Calculated properties

WCo4Al3 [I4/mmm] by r2SCAN => calculated density 8.626 g/cm3, average nearest-neighbour interatomic distance 2.496 Å, unit-cell edge length a 4.103 Å, unit cell dimension c 11.45 Å, average nearest-neighbor distance at the 8-coordinate Co site 2.501 Å
CCoN$_{2}$ [R$\bar{3}$m] by r2SCAN => calculated density 4.623 g/cm3, average nearest-neighbour interatomic distance 1.431 Å, unit-cell edge length a 2.991 Å, unit cell dimension c 13.76 Å, average nearest-neighbor distance at the 6-coordinate Co site 2.027 Å
BaCa2C3N6 [C2/m] by PBEsol => calculated density 2.934 g/cm3, average nearest-neighbour interatomic distance 1.567 Å, unit-cell edge length a 6.666 Å, length of lattice vector b 11.54 Å, unit cell dimension c 5.456 Å, interaxial angle β in the conventional cell 114.4 degrees
BaO [P63/mmc], started as wurtzite by PBEsol => calculated density 5.280 g/cm3, average nearest-neighbour interatomic distance 2.592 Å, unit-cell edge length a 4.490 Å, unit cell dimension c 5.523 Å, smallest separation between any barium atom and another atom 2.592 Å; vs experiment: BaO (Fm-3m): density = 5.992 g/cm³